DFT results

[r²SCAN+rVV10] Cmcm ZrSi2(010) on P6_3mc BeO(10-10): shortest interatomic distance across the interface = 2.41 Å, dipole-induced potential shift at the interface = 0.168 eV
[HSE06 + spin-orbit coupling] In0.1875Ga0.8125As0.75Sb0.25/In0.1875Al0.3125Ga0.5As0.75Sb0.25 heterojunction, strained to GaAs (001): conduction-band offset (In0.1875Al0.3125Ga0.5As0.75Sb0.25 minus In0.1875Ga0.8125As0.75Sb0.25) = 0.298 eV, valence-band offset (In0.1875Ga0.8125As0.75Sb0.25 minus In0.1875Al0.3125Ga0.5As0.75Sb0.25) = 0.0996 eV, theoretical band gap of In0.1875Ga0.8125As0.75Sb0.25 = 0.726 eV, theoretical band gap of In0.1875Al0.3125Ga0.5As0.75Sb0.25 = 1.12 eV
[r²SCAN+rVV10 with HSE06 band edges] R-3m CdCN2(01-12)/P4_12_12 SiO2(001): valence-band offset (CdCN2 minus SiO2) = 2.22 eV, conduction-band offset (CdCN2 minus SiO2) = -1.74 eV
[r²SCAN+rVV10 with HSE06 band edges] I4/mmm NbPd3(101)/R-3m NaInSe2(01-12) interface (remark: this method failed a lab check: a barrier's change between two metals on one substrate): n-type SBH = 0.487 eV, p-type SBH = 1.29 eV
[r²SCAN+rVV10 with HSE06 band edges] I4/mmm TiAl3(101)/P6_3/mmc LiNbO2(0001) interface (remark: this method failed a lab check: a barrier's change between two metals on one substrate): n-type SBH = 2.18 eV, p-type SBH = 0.183 eV
[r²SCAN+rVV10 with HSE06 band edges] I4/mmm Gd2BiO2(001) on Fm-3m PbS(100) (remark: this method failed a lab check: a barrier's change between two metals on one substrate; 4f levels left out): p-type SBH = 0.491 eV
[r²SCAN+rVV10 with HSE06 band edges] R-3m RbDyS2(0001) on Cmcm Ta3N5(001) (remark: 4f levels left out): valence-band offset (RbDyS2 minus Ta3N5) = 1.87 eV, conduction-band offset (RbDyS2 minus Ta3N5) = 2.78 eV
[r²SCAN+rVV10] MgO(001)/Al(001) interface: equilibrium interfacial distance d0 = 2.71 Å
[r²SCAN+rVV10 with HSE06 band edges] Fm-3m HfO2(110)/F-43m InAs(110): valence-band offset (HfO2 minus InAs) = -2.71 eV, conduction-band offset (HfO2 minus InAs) = 2.43 eV
[r²SCAN+rVV10] InOCl/SiH vdW heterojunction: adhesion energy = 6.38 meV Å⁻², interlayer distance d = 2.69 Å, interface dipole (ID) = -0.0192 eV
[r²SCAN+rVV10 with HSE06 band edges] WS2/HfSe2 vdW heterojunction (remark: this method failed a lab check: barrier for holes): valence-band offset (HfSe2 minus WS2) = -0.0186 eV
[r²SCAN+rVV10 with HSE06 band edges] I4/mmm Na2HgO2(001) on I4/mmm K2HgO2(001): valence-band offset (Na2HgO2 minus K2HgO2) = 0.163 eV, conduction-band offset (Na2HgO2 minus K2HgO2) = -0.333 eV
[r²SCAN+rVV10] Fm-3m Pt(111) on Fm-3m Cs2TeCl6(111): shortest interatomic distance across the interface = 2.52 Å, dipole-induced potential shift at the interface = 1.53 eV
[r²SCAN+rVV10] Ni(111) on BaO-ended BaTiO3(001) (cubic perovskite structure): equilibrium interfacial distance d0 = 2.35 Å
[r²SCAN+rVV10] P6/mmm YB2(11-20) on P-4m2 InGaSb2(100) [zincblende (110)] (remark: this method failed a lab check: work of separation): ideal work of separation = 1.77 J/m²
[r²SCAN with HSE06 band edges] Ru3Tl on amorphous ZrO2 (remark: a learned potential made the glass; doubtful): p-type SBH = 3.64 eV
[r²SCAN+rVV10 with HSE06 band edges] P4_2/nmc ZrO2(100)/Fd-3m Ca2Ta2O7(110), fit 2: valence-band offset (ZrO2 minus Ca2Ta2O7) = -1.08 eV, conduction-band offset (ZrO2 minus Ca2Ta2O7) = 0.905 eV
[r2SCAN meta-GGA] V3Bi gate electrode on a-ZrO2 (remark: a learned potential made the glass): work function Φ of the detached electrode = 4.07 eV, work of separation with slabs frozen at the interface geometry = 0.690 J/m²
[r²SCAN+rVV10 with HSE06 band edges] P-4m2 InGaSb2(001) [zincblende (100)]/Fd-3m Ge(100): valence-band offset (InGaSb2 minus Ge) = -0.137 eV, conduction-band offset (InGaSb2 minus Ge) = -0.695 eV
[r²SCAN+rVV10 with HSE06 band edges] Fm-3m Rb2PtCl6(110)/Fm-3m TmN(100) (remark: 4f levels left out): valence-band offset (Rb2PtCl6 minus TmN) = -2.33 eV, conduction-band offset (Rb2PtCl6 minus TmN) = -0.247 eV
[r²SCAN+rVV10 with HSE06 band edges] P-3m1 CaI2(0001)/R-3m RbPrSe2(0001) (remark: 4f levels left out): valence-band offset (CaI2 minus RbPrSe2) = -3.72 eV, conduction-band offset (CaI2 minus RbPrSe2) = -1.95 eV
[r²SCAN+rVV10] Pnma SrCO3(100) on Pnma Ca2Ge(100): ideal work of separation = 0.772 J/m², shortest interatomic distance across the interface = 2.25 Å, dipole-induced potential shift at the interface = -0.562 eV
[r²SCAN+rVV10 with HSE06 band edges] P4_2/mnm IrO2(100)/Pnma NdScO3(100) interface (remark: this method failed a lab check: a barrier's change between two metals on one substrate; 4f levels left out): n-type SBH = 3.34 eV, p-type SBH = 2.78 eV
[r²SCAN+rVV10] Fm-3m PbS(110) on F-43m InAs(110), fit 3: ideal work of separation = 0.944 J/m², shortest interatomic distance across the interface = 2.58 Å, dipole-induced potential shift at the interface = -0.555 eV